Computed values

Within DFT (PBEsol), CoPd3Pt3 [R3m] (spins alternating (11-20) planes) is found to have a density of states N(E) averaged over approximately EF ± 0.4 eV of 1.601 states/eV per atom and a largest local magnetic moment (spin contribution) of 1.779 μB. TiVMo₂O₆ [R3, rhombohedral] (-1% axial strain in the [0001] direction) was studied in DFT (r2SCAN) (remark: doubtful), where its electron spin polarization in an energy window around EF equals -18.32 %, its largest local magnetic moment (spin contribution) equals 1.435 μB and its strain energy per atom equals -2.815 meV/atom. Within DFT (PBEsol), Ga₂AlPAs₂ [Imm2, orthorhombic] (remark: doubtful) is found to have an electron effective mass of 0.08 m0. perovskite MgGeO₃ [Pnma, orthorhombic] was studied in DFT (PBEsol), where its median of the energy distribution of optical transitions equals 10.04 eV. Ni₇Pd₂ [P-31m, trigonal] was studied in MACE-MPA-0 (machine-learned potential), where its softest optical mode frequency at q = 0 (negative if unstable) equals 100.5 cm^-1. Within r²SCAN+D3(BJ), C₆H₅N₃OS [P2₁, monoclinic] (pressure: 4 GPa) is found to have a first-shell S bond distance (max.) of 1.711 Å and a (V − V0)/V0 of -14.38 %. Within rMS-RPBEl, WCo₂ [C2/m, monoclinic] (pressure: 6 GPa) is found to have a density of states N(E) averaged over approximately EF ± 0.2 eV of 1.006 states/eV per atom. Nb₄Ga₄BiSb₃ [I4mm, tetragonal] was studied in DFT (r2SCAN), where its crystal density equals 8.652 g/cm³, its nearest-neighbor distance averaged over all atoms equals 2.773 Å, its cell parameter a equals 5.292 Å, its lattice parameter c equals 16.79 Å and its average Ga-site bond length (8 nearest neighbors) equals 2.735 Å. In4Al2N5As [P3m1] was studied in r²SCAN+rVV10, where its density of states N(E) averaged over approximately EF ± 0.4 eV equals 0.147 states/eV per atom. Within LAK, cubic Laves phase YNi₂ is found to have a density of states N(E) averaged over approximately EF ± 0.2 eV of 0.486 states/eV per atom. BaAlCuS3 [Cmcm] was studied in DFT-LDA, where its atomic volume equals 19.1 Å3/atom. Within DFT (PBEsol), Ag2HgGeSe2Te2 [P1] (P1 order with 50% unlike pairs) is found to have an energy per atom referenced to the C2 atomic arrangement of 56.43 meV/atom. PuGa [Cmmm, orthorhombic] was studied in DFT (PBEsol), where its net spin moment equals 2.66 μ_B/atom. Zr₂MnPt₉ [P4/mmm, tetragonal] was studied in DFT (r2SCAN), where its shear sound speed (polycrystalline) equals 2.358 km/s and its θD^el equals 312.9 K. Within DFT (PBEsol), TiCo6Al5 [Cmmm] is found to have a K0 of 196 GPa. In the lab, unstrained HfO2 (phase not stated) shows a refractive index of 1.95 (infrared). cotunnite HfO₂ [Pnma, orthorhombic] (-1.5% biaxial strain parallel to (001)) was studied in HSE06+BSE, where its refractive index at λ = 589 nm from the Bethe–Salpeter equation equals 2.346. Sc₂CuC₂ [C2/m, monoclinic] (-1% axial strain in the [001] direction) was studied in DFT (r2SCAN), where its atomic volume equals 13.7 Å3/atom. Pb2BeSnTe4 [P2/m] was studied in DFT (r2SCAN), where its crystal density equals 7.199 g/cm³, its nearest-neighbor distance averaged over all atoms equals 2.941 Å, its cell parameter a equals 7.513 Å, its b-axis length equals 4.430 Å, its lattice parameter c equals 7.691 Å and its conventional unit cell angle β equals 108.5 °. Within DFT (PBEsol), ScTlS₂ [R-3m, rhombohedral] is found to have an atomic volume of 22.2 Å3/atom. Within PET-OMat-S (machine-learned potential), Rh₂NiCuAl₆ [Amm2, orthorhombic] is found to have an atomic volume of 13.7 Å3/atom. Sr3Ge2O7 [I4/mmm] (+3% uniaxial strain along [110]) was studied in DFT (r2SCAN), where its electron effective mass equals 0.36 m0. Within DFT (PBEsol), BaBe2NiB2O6F2 [P-3] is found to have an atomic volume of 9.8 Å3/atom. Within DFT (PBEsol), B20 CrGe [P2₁3, cubic] (parallel (FM) spin order) is found to have an atomic volume of 13.0 Å3/atom. Co₂Pd₃Ni [C2/m, monoclinic] was studied in AM05, where its density of states N(E) averaged over approximately EF ± 0.2 eV equals 1.177 states/eV per atom, its electron spin polarization in an energy window around EF equals -74.01 % and its largest local magnetic moment (spin contribution) equals 1.884 μB. Within DFT (r2SCAN), RbCuF₆ [R-3, rhombohedral] is found to have a K0 of 19 GPa. Within MACE-MPA-0 (machine-learned potential), Er₃GaO [Pm-3m, cubic] is found to have an arithmetic mean of the Voigt and Reuss shear moduli of 47.83 GPa, a Hill-averaged Young's modulus of 121.4 GPa, a C11 of 156.1 GPa, a C12 of 53.67 GPa, a C44 of 45.70 GPa and a ν (Hill average) of 0.270. ordered AlP₀.₈₇₅As₀.₁₂₅ [Fmm2, orthorhombic] was studied in mBJ, where its electron effective mass equals 0.36 m0. ScTaCo₄Ga₂ [P-6m2, hexagonal] was studied in MACE-MPA-0 (machine-learned potential), where its arithmetic mean of the Voigt and Reuss shear moduli equals 60.09 GPa, its Hill-averaged Young's modulus equals 159.3 GPa, its C11 equals 250.4 GPa, its C12 equals 118.7 GPa, its C13 equals 112.6 GPa and its C33 equals 195.8 GPa. Within SevenNet-0 (machine-learned potential), Hf₅C₄S [R-3m, rhombohedral] is found to have a K0 of 212 GPa. Sr₂NiSeO₆ [I4/m, tetragonal] (in the Sr₂NiTeO₆ lattice) was studied in LDA+U, where its net spin moment equals 0.20 μ_B/atom. Cs₄Se₂TeS₃ [P1, triclinic] (25% unlike-species pairs, P1 ordering) was studied in DFT (PBEsol) (remark: doubtful: a label or description may not fit the structure that was computed), where its total energy with respect to the P1 configuration with 75% unlike-atom pairs equals -0.002 meV/atom. Within hybrid DFT (HSE06), ordered Cd₀.₅Mg₀.₅Se [Cmc2₁, orthorhombic] is found to have a crystal density of 4.748 g/cm³, a nearest-neighbor distance averaged over all atoms of 2.582 Å, a cell parameter a of 3.964 Å, a b-axis length of 16.09 Å and a lattice parameter c of 6.462 Å.